Computed values

crystal & space group & case & theory & calculated largest gap near E_F [eV] & calculated gap between the highest occupied and lowest unoccupied levels [eV] \\
\hline
ScAlN2 & P-3m1 & Ga substituting for Al (site 1 of 2), 1 in 12 & PBE0 & 2.065 & 2.065 \\